Simulation summary

Q: What does RPBE//rev-vdW-DF2 give for Al(CH₃)ClI adsorbate on Al-terminated γ-TiAl (110) (remark: the same calculation in rev-vdW-DF2 missed its lab check; some starts fell apart, so it may be short-lived)?
A: The adsorption energy E_ads (negative = bound) is -0.98 eV and the reaction energy of formation from solid aluminum and the gases CH₄, HCl, HI and H₂ is -2.31 eV.

Q: What does ωB97M-V//r2SCAN+rVV10 give for C₂H₆ adsorbed on hydroxylated monoclinic HfO₂(1̄11), with 2.3 terminal OH, 2.3 bridging OH and 2.3 H₂O per nm² (coverage 0.76 per nm², intact) (remark: not checked against measurements)?
A: The adsorption energy (negative if bound) is -0.40 eV.

Task: estimate the optB88-vdW//rev-vdW-DF2 result for H₂ on Ir(111) with 13.6 preadsorbed F atoms per nm² (1.03 nm² cell) (remark: the same calculation in rev-vdW-DF2 missed its lab check on clean surfaces).
Answer: adsorption energy E_ads (negative = bound) -0.78 eV

Task: estimate the rev-vdW-DF2//r2SCAN+rVV10 result for SiH₄ on Si(100)-(2×1) with each dimer atom capped by a single Br (coverage 0.85 per nm², intact) (remark: not checked against measurements).
Answer: adsorption energy (negative if bound) -0.14 eV

Q: What does RPBE-D3//r2SCAN+rVV10 give for BuPO3H2 adsorbed on α-cristobalite SiO2(101) with 2.4 OSiMe3 and 2.4 OH per nm² (coverage 0.61 per nm², intact) (remark: not checked against measurements; distant slab atoms move, so it may depend on the cell's size; one of several forms of this termination)?
A: The adsorption energy (negative if bound) is -1.08 eV.

Q: What does ωB97M-V//r2SCAN+rVV10 give for CH₃I/hydroxylated α-Al₂O₃(0001), bridging OH density 15.3 nm⁻² (coverage 0.73 per nm², intact) (remark: not checked against measurements)?
A: The adsorption energy (negative if bound) is -0.43 eV.

Task: estimate the r2SCAN+rVV10//rev-vdW-DF2 result for Co(iPr-amd)2 adsorbed on Si-terminated CoSi2(111) (iPr-amd: N,N'-diisopropylacetamidinate) (remark: the same calculation in rev-vdW-DF2 missed its lab check; may be bound too weakly, as this method favours another spin).
Answer: adsorption energy E_ads (negative = bound) -2.73 eV and reaction energy to form it from solid cobalt and gaseous CH₄, NH₃ and H₂ 13.85 eV

Task: estimate the RPBE-D3//r2SCAN+rVV10 result for Co(CO)3(NO) adsorbed on bare Ge(100), with buckled dimers (p(2×2)) (coverage 0.78 per nm², intact) (remark: the same calculation in r2SCAN+rVV10 missed its lab check).
Answer: adsorption energy (negative if bound) -0.59 eV

Q: What does r2SCAN+rVV10//rev-vdW-DF2 give for SiO/Rh(111) (remark: the same calculation in rev-vdW-DF2 missed its lab check; the slab's lower magnetic state isn't used)?
A: The adsorption energy E_ads (negative = bound) is -3.39 eV and the formation energy (gas-phase references: H₂O, SiH₄, H₂) is -1.64 eV.

Task: estimate the vdW-DF2 result for MeCHO adsorbed on W(110), with half a layer of O in threefold hollows (2×1) (coverage 0.88 per nm², intact) (remark: not checked against measurements).
Answer: adsorption energy (negative if bound) -0.91 eV

Task: estimate the rev-vdW-DF2//r2SCAN+rVV10 result for SiMe3(OH) adsorbed on hydroxylated monoclinic ZrO2(-111), with 4.5 bridging OH per nm² (coverage 0.75 per nm², intact) (remark: not checked against measurements; at best metastable, as a reacted form is lower in r2SCAN+rVV10; a bond of the surface opens).
Answer: adsorption energy (negative if bound) -1.28 eV

Q: What does ωB97M-V//r2SCAN+rVV10 give for MeOH adsorbed on β-Si3N4(0001) with 6.0 NH2 and 6.0 NH per nm² (coverage 0.67 per nm², intact) (remark: not checked against measurements)?
A: The adsorption energy (negative if bound) is -0.50 eV.

Q: What does r2SCAN+rVV10 in VASP give for MgCp2 adsorbed on bare bixbyite In2O3(111) (coverage 0.56 per nm², intact) (remark: not checked against measurements; partly dissociated, with a bond stretched by over 18%)?
A: The adsorption energy (negative if bound) is -1.99 eV.

Q: What does ωB97M-V//r2SCAN+rVV10 give for adsorbed HfF₄ on the Si₀.₅Ge₀.₅(100)-2×1 surface with singly H-terminated dimers (one H per dimer atom) (coverage 0.82 per nm², intact) (remark: not checked against measurements; one random arrangement of the alloy)?
A: The adsorption energy (negative if bound) is -0.61 eV.

Q: What does r2SCAN+rVV10 give for ZrCl₄ on unpassivated GaN(101̄0) (coverage 1.01 per nm², intact) (remark: not checked against measurements)?
A: The adsorption energy (negative if bound) is -4.14 eV.

Task: estimate the r2SCAN+rVV10//rev-vdW-DF2 result for SiH2Cl2 adsorbed on Si-terminated tetragonal WSi2(112) (remark: the same calculation in rev-vdW-DF2 missed its lab check).
Answer: adsorption energy E_ads (negative = bound) -0.39 eV and formation energy (gas-phase references: HCl, SiH₄, H₂) -2.05 eV

Task: estimate the r2SCAN+rVV10 result for B₂H₆ adsorbed on clean cubic TaN(100) (distorted) (coverage 0.65 per nm², intact) (remark: this method missed its lab check; the thin slab distorts; the surface is metastable, as it has a lower form; at best metastable, as a reacted form is lower in r2SCAN+rVV10).
Answer: adsorption energy (negative if bound) -0.67 eV

Q: What does r2SCAN+rVV10//rev-vdW-DF2 give for BH₃/Mo(111) (remark: the same calculation in rev-vdW-DF2 missed its lab check)?
A: The adsorption energy E_ads (negative = bound) is -3.10 eV.

Task: estimate the vdW-DF2 result for benzaldehyde adsorbed on Ru(0001), with a full layer of H in fcc hollows (coverage 0.99 per nm², intact) (remark: not checked against measurements).
Answer: adsorption energy (negative if bound) -0.55 eV

Task: estimate the rev-vdW-DF2 result for atomic Cl adsorbed on Co/Si-terminated CoSi(100) precovered with 8.5 Cl per nm² (1.17 nm² cell) (remark: this method missed its lab check on clean surfaces; the surface itself rearranges; the layer rearranges into a higher form than its reference, and a lower one may exist).
Answer: adsorption energy E_ads (negative = bound) -2.03 eV and adsorption energy relative to that on the clean surface (positive = destabilized) 1.42 eV

Q: What does optB88-vdW//rev-vdW-DF2 give for C2H6 adsorbed on Mo/Si-terminated tetragonal MoSi2(110) (remark: the same calculation in rev-vdW-DF2 missed its lab check)?
A: The adsorption energy E_ads (negative = bound) is -0.40 eV and the E_form using CH₄ gas and H₂ gas as references is 0.31 eV.

Task: estimate the ωB97M-V//r2SCAN+rVV10 result for 1,2,4-triazole adsorbed on diamond(100)-(2×1), with one H on each dimer atom (coverage 0.99 per nm², intact) (remark: not checked against measurements).
Answer: adsorption energy (negative if bound) -0.40 eV

Q: What does HSE06-D3//r2SCAN+rVV10 give for SiMe2(NMe2)2 adsorbed on bare rutile TiO2(110) (coverage 0.87 per nm², intact) (remark: not checked against measurements; depends on the slab's thickness)?
A: The adsorption energy (negative if bound) is -1.56 eV.

Task: estimate the RPBE//rev-vdW-DF2 result for C₂H₂ surface species on an Al₃Ta(110) slab with aluminum termination (remark: the same calculation in rev-vdW-DF2 missed its lab check).
Answer: adsorption energy E_ads (negative = bound) -1.16 eV and E_form using CH₄ gas and H₂ gas as references 3.37 eV